HfN4Si2 in Imma, #74 | r2SCAN meta-GGA (remark: doubtful) | m_h* (harmonic average over directions) 0.692 m_e
Mo3NbS8 in Pmm2, #25, [001] axis strained uniaxially by +1.5% | DFT-LDA | DOS near E_F (about ±0.4 eV) 0.234 states/eV per atom
Ge6HfTa2 in C222, #21, biaxially strained by -1% in the (100) plane | DFT (PBEsol) | DOS near E_F (about ±0.2 eV) 0.243 states/eV per atom | energy relative to the unstrained structure 4.335 meV per atom | mean in-plane stress σ_∥ (positive = tensile) -4.201 GPa
BaBiNaO6Zr in F-43m, #216 | DFT (PBE) | cell volume per atom 14.8 Å3/atom
Pb2SbTaO6 in Amm2 | DFT (PBE) | m_e* 0.77 m_e
Mn3O8Ti2 in Cmce, #64 | r2SCAN meta-GGA | magnetic moment per atom 0.24 μ_B/atom
Mg2OsH6 in Fm-3m | DFT (PBEsol) (remark: without LO-TO splitting) | top zone-centre optical mode 2097 cm^-1
YLu3Ni4Sb4 in P-43m, at 9 GPa | DFT (PBEsol) | cell volume per atom 18.5 Å3/atom